Simulation summary

[PET-OMAD-S (machine-learned potential)] SrYPt2P2 (P-3m1): c44 = 42.21 GPa, isotropic Poisson ratio (VRH) = 0.315, polycrystalline longitudinal elastic wave velocity vl = 4.264 km/s, aggregate shear-wave velocity VS = 2.217 km/s, Debye characteristic temperature from elastic data = 272.0 K
[MACE-MPA-0 (machine-learned potential)] CdSn3Te4 (P4/mmm): c44 = 12.81 GPa, isotropic Poisson ratio (VRH) = 0.282, polycrystalline longitudinal elastic wave velocity vl = 3.172 km/s, aggregate shear-wave velocity VS = 1.747 km/s, Debye characteristic temperature from elastic data = 183.0 K
[PET-MAD-S 1.6 (machine-learned potential)] CaCsF2H (P4/mmm): c44 = 22.59 GPa, isotropic Poisson ratio (VRH) = 0.218, polycrystalline longitudinal elastic wave velocity vl = 4.602 km/s, aggregate shear-wave velocity VS = 2.763 km/s, Debye characteristic temperature from elastic data = 342.6 K
[PET-OMAD-S (machine-learned potential)] AuCu2Mg (I4/mmm): c44 = 70.61 GPa, isotropic Poisson ratio (VRH) = 0.323